We ran ωB97M-V//r2SCAN+rVV10 on the reaction O-[C3H9Si]* + WF6 → O-WF5* + [C3H9Si]F at a full inhibitor layer of (dimethylamino)trimethylsilane (bound by SiMe3(NMe2) + H* → SiC3H9* + C2H7N; 2.8 per nm²) on non-crystalline SiO2 with 4.1 surface OH groups per square nanometer (1.45 nm² supercell) (remark: not checked against measurements; one patch of a glass that a learned potential made; the slab has a lower form) and found that its transition-state energy (relative to the separated reactants) is 1.14 eV, its activation barrier (from the adsorbed state) is 1.48 eV, its reaction energy (from the separated reactants to the adsorbed products) is -0.38 eV and its reaction energy (from the separated reactants to the separated products) is -0.29 eV.